amorphous Ga-Zn-O with Ga:Zn = 1:1, Zn atom (bonded to 4 O; 2.46 Å from the defect) at interstitial H (charge +1; as a hydroxyl; nearest metals Zn at 2.5 Å, Ga at 2.5 Å, Ga at 2.5 Å, Ga at 2.6 Å and Zn at 2.8 Å) by HSE06 on r²SCAN geometries (remark: such values missed their lab check; a learned potential made the glass; includes a lasting rearrangement of the glass) => quadrupole coupling C_Q of ⁶⁷Zn 20.4 MHz
amorphous Ga-Zn oxide (Ga:Zn = 5:1), O atom (bonded to 2 Ga; 3.73 Å from the defect) at interstitial H (charge +1; as a hydroxyl; nearest metals Ga at 2.3 Å, Zn at 2.4 Å, Zn at 2.8 Å, Ga at 3.0 Å and Ga at 3.3 Å) by LAK on r²SCAN geometries (remark: such values missed their lab check; a learned potential made the glass) => quadrupole coupling C_Q of ¹⁷O 4.23 MHz
reaction SiH2SiH2* → 2 SiH2* on Ni-terminated δ-Ni2Si(100) (axes b < a < c) precovered with 13.4 Si per nm², supercell area of 1.05 nm² by rev-vdW-DF2 (remark: this method missed its lab check on clean surfaces' barriers; the barrier may be too high, as the path starts above the reactants' lowest state; the saddle has no imaginary mode on a rigid slab) => reverse activation barrier from the separately adsorbed products 1.04 eV, energy of the transition state less that on the clean surface, both relative to the gas 1.92 eV
[Ir(C₂H₈N₂)(H₂O)₄]³⁺(aq), octahedral, singlet, ligand bound by 2 amine N; ligand, in any protonation state: ethylenediamine by ωB97M-V/SMD//B3LYP-D4 with no outer waters => HOMO energy -10.467 eV, LUMO energy (may be a diffuse state) 0.317 eV, continuum solvation energy -1866.6 kJ/mol, dipole moment (about the center of mass) 4.69 D
Na interstitial defect near the interface between SiO₂ and the underlying Si₃N₄, 4.8 Å into the amorphous Si3N4 from interface 2, bonded to 1 H + 3 N at charge +1 by TASK (remark: one site in one model; shallow levels aren't counted) => stable charge across the gap of amorphous Si3N4 1 e
GaN(0001) having three Ga–NH₂ and one Ga–NH₃ per four top-layer Ga atoms, with 1.0 Ga–NH₂ per nm² then converted to Ga–Br, 1.05 nm² supercell by r²SCAN+rVV10 (remark: the polar slab has an unscreened field) => mean Bader charge (added Br bonded to 1 Ga) -0.62 e, mean Br-Ga bond length (added Br bonded to 1 Ga) 2.478 Å
Mo(CH₂CHCH₂)₄* → Mo(CH₂CHCH₂)₃(CH₂CHCH)* + H* on Mo(110) precovered with 11.4 O/nm², supercell area of 1.75 nm² by rev-vdW-DF2 (remark: the layer has a lower arrangement that the search missed; the layer rearranges into a higher form than its reference, and a lower one may exist; a lower path may have been missed) => C-H distance in the transition state (breaking bond) 1.68 Å, magnitude of the transition state's imaginary frequency (rigid slab) 1000 cm-1, net Bader charge on the adsorbate in the transition state -0.47 e, zero-point correction to the forward barrier -0.28 eV
fluorinated m-HfO₂(001) with 7.6 bridging F/nm², C atom (in C5HF6O2; bonded to 3 F and C; C-F 1.32 to 1.39 Å, C-C 1.55 Å) of reacted hexafluoroacetylacetone (enol) (split into C5HF6O2 (on Hf) and H (on O)), adsorbed at an areal density of 0.95/nm² by r²SCAN ΔSCF on r²SCAN+rVV10 geometries (remark: not checked against measurements; one of several forms of this termination; the surface is metastable, as it has a lower form; other products may be lower) => initial-state part of the C 1s shift (relative to C bonded to 3 F and C in gaseous Hhfac, 1.34, 1.34, 1.34 and 1.52 Å from its heavy neighbours) 0.60 eV
an O vacancy with 2 N in place of 2 O beside it near the interface of amorphous HfO2 on amorphous In2O3, 2.4 Å into the amorphous In2O3 from interface 1 by HISS (remark: one site in one model; the glass itself may hold the carrier; the defect moves or rebonds away from this site; includes a wider rearrangement of the stack; an unsure charge correction; the same calculation in HSE06 missed its lab check) => transition level above valence band of amorphous In2O3 (+5/0) 2.61 eV
amorphous In-Zn oxide (In:Zn = 1:1), O atom (bonded to 2 In and 2 Zn; to 1 In and 2 Zn without the defect; 3.47 Å from the defect) at an O vacancy (charge +2; the missing O was bonded to 2 In and 2 Zn; nearest metals In at 2.2 Å, Zn at 2.3 Å, Zn at 2.5 Å, In at 2.7 Å and Zn at 2.9 Å) by r2SCAN (remark: such values missed their lab check; a learned potential made the glass; includes a lasting rearrangement of the glass) => quadrupole coupling C_Q of ¹⁷O -0.98 MHz, field-gradient asymmetry η 0.32
Dy2O3 (space group Ia-3), Co on Dy's site, on the 8a site with 6 O neighbours at a mean 2.28 Å by HSE06 (remark: less sure for a partly filled d or f shell; a charge may not be stable; the host's gap may be too narrow; this method missed its lab check) => transition level above valence band (+2/+1) 0.25 eV, transition level below conduction band (+2/+1) 5.21 eV, transition level above valence band (-1/-2) 5.36 eV, transition level below conduction band (-1/-2) 0.10 eV
one Pt atom on free-standing pristine monolayer 1H-MoS2, at 6% biaxial tension, where it lands, in a periodic sheet of 81 atoms by r²SCAN+rVV10 => highest filled level relative to the vacuum (on the atom's side) -5.61 eV, lowest empty level relative to the vacuum (on the atom's side) -5.13 eV
TaI₅ + SiCl₄ → TaClI₄ + SiCl₃I (gas-phase ligand exchange) by ωB97X-D3(BJ) => activation entropy at 298 K and 1 bar (from separated reactants, singlet path) -179.8 J/(mol K), zero-point contribution to the activation enthalpy (from separated reactants, singlet path) 1.3 kJ/mol
bare (001) surface of the monoclinic polymorph of ZrO₂, ordered monolayer of the thiol C6H6S (R-SH → RS* + H*, R = phenyl, H* on a surface anion) by rev-vdW-DF2 (remark: not checked against measurements; the surface may rebuild to a lower form; a small difference, which magnifies errors) => reaction energy per added molecule (on going from 2.48 to 3.73 per nm², negative if favourable) -1.2 eV
bare Cu(100) surface, ordered monolayer of the carboxylic acid C13H23F3O2 (R-COOH → RCOO* + ½ H2, R = 12,12,12-trifluorododecyl) by optB88-vdW on rev-vdW-DF2 geometries (remark: this kind of calculation missed its lab check) => packing density with the lowest energy per molecule (out of 3.16, 3.94 and 4.51) 3.94 molecules/nm²
alpha-Al2O3 (space group R-3c), Ca on Al's site next to Si on Al's site, charge +2, spin 1, about C1 symmetry, nucleus: Al with 6 O at 1.80 to 2.20 Å, 2.2 Å from the atom with the most spin by DD-PBE0 on HSE06 geometries => quadrupole coupling eQVzz/h of ²⁷Al -6.85 MHz, net spin on the atom (in its Voronoi cell) -0.007 electrons
GaP, V_Ga–N_P, charge -2, spin 1/2, about C1 symmetry, nucleus: P with 3 Ga at 2.34 to 2.37 Å, with the most spin by HSE06 (remark: the isotropic part lacks core polarization) => isotropic ³¹P hyperfine coupling a 553 MHz, axial ³¹P hyperfine coupling b (A∥ = a + 2b) 140 MHz
AlN(10-10) surface with each top-layer Al capped by one NH₂ and each top-layer N by one H, band of the rock of CH3 bonded to N (mixed with the antisymmetric N-C stretch of CH3 bonded to N; the 3rd highest in wavenumber of 3 such; 6 modes per cell) at the reacting site after the step N-H* + Hf(NMe2)4 → N-Hf(NMe2)3* + HNMe2, 0.9 nm² surface cell by PBEsol (remark: not checked against measurements; the product may have lower forms; rough, from few k-points) => infrared intensity (per cell, summed over both in-plane directions) 6.0 km/mol
CH adsorbed on the Ru/Si-terminated (110) facet of RuSi with CsCl-type structure at an Si precoverage of 14.4 per nm², supercell area of 0.97 nm² by RPBE//rev-vdW-DF2 (remark: the same calculation in rev-vdW-DF2 missed its lab check on clean surfaces; the surface itself rearranges; an adsorbed state may be short-lived) => formation energy (against CH4(g) and H2(g)) 0.91 eV, change in adsorption energy from the clean surface (positive if weaker) -1.13 eV
zircon-type O₄SiZr, V_Zr center, charge -1, spin 1/2, about C1 symmetry, nucleus: Zr with 8 O at 1.98 to 2.38 Å, 2.38 Å from the atom with the most spin by HSE06 (remark: this charge is never the stable one; the state is in doubt; the isotropic part is numerically unsure by about 3 MHz; the isotropic part lacks core polarization) => isotropic ⁹¹Zr hyperfine coupling a 7.49 MHz
NiSi₂ (space group Fm-3m), Re in solid solution, chemical potentials bounded by the elemental phases or spontaneous vacancy formation, competing compounds not considered by r2SCAN (remark: not checked against measurements) => equilibrium activation energy of diffusion as an interstitial, from its most stable site (Ni-rich) 6.33 eV, equilibrium activation energy of diffusion as an interstitial, from its most stable site (Si-rich) 6.66 eV
clean C54-TiSi₂(001), C atom (bonded to H, C and 2 Co, and to Ti of the surface) of intact adsorbed dicobalt hexacarbonyl tert-butylacetylene, adsorbed at an areal density of 0.64/nm² by RPBE ΔSCF on r²SCAN+rVV10 geometries (remark: its lab check passed, but had no case like this; the thin slab distorts; the surface is metastable, as it has a lower form; partly dissociated, with a bond stretched by over 18%) => core-level C 1s binding energy (from the Fermi level, calibrated to one measured line) 283.57 eV
zincblende Si₀.₅Ge₀.₅, Cr_Si center, an ordered alloy, charge -1, spin 3/2, about C3v symmetry, nucleus: Ge with 4 Si at 2.40 to 2.41 Å, 6.06 Å from the atom with the most spin, mean of 6 alike by r²SCAN on HSE06 geometries (remark: may be spin-contaminated) => net spin on the atom (in its Voronoi cell) -0.013 electrons
In-doped MgZnO₂ (Pmc2₁), 6.25% In_Mg, 1.3×10²¹ cm⁻³, atomically ordered alloy, neutral dopants on a regular lattice, r2SCAN cell of the dopant-free crystal, SOC off by LAK on r²SCAN geometries (remark: not checked against measurements) => band velocity relative to the undoped band's (corrected for the array's band folding, at the Fermi surface) 0.93, spectral weight kept by the unfolded band (at the Fermi surface) 74 %, share of the band on In (at the Fermi surface) 20 %, share of the band on the replaced atom before doping (at the Fermi surface) 0.6 %